{"compound": "*Mo(N(CH3)2)4 → *Mo(CH3NCH2)(N(CH3)2)3 + *H over B/Mo(110) (B precoverage 24.0 atoms/nm²)", "system": "in-plane cell area 1.75 nm²", "method": "harmonic transition-state theory on RPBE//rev-vdW-DF2", "remark": "the search may have missed a lower arrangement of the layer", "log10 of the forward rate constant in s⁻¹ (200 °C)": 4.5, "log10 of the forward rate constant in s⁻¹ (300 °C)": 6.0, "log10 of the forward rate constant in s⁻¹ (400 °C)": 7.1, "log10 of the backward rate constant in s⁻¹ (300 °C, per site at unit coverages)": -4.0, "log10 of the reaction probability per collision from the gas (300 °C)": -12.0}
{"compound": "step Zn(acac)_ad → Zn_ad + acac_ad on the Ru(0001) slab", "system": "acac: acetylacetonate", "method": "harmonic transition-state theory on r²SCAN+rVV10//rev-vdW-DF2", "remark": "the same calculation in rev-vdW-DF2 missed its lab check on barriers; the saddle has no imaginary mode on a rigid slab", "log10 of the forward rate constant in s⁻¹ (200 °C)": 8.1, "log10 of the forward rate constant in s⁻¹ (300 °C)": 8.9, "log10 of the forward rate constant in s⁻¹ (400 °C)": 9.5, "log10 of the backward rate constant in s⁻¹ (300 °C, per site at unit coverages)": 9.1}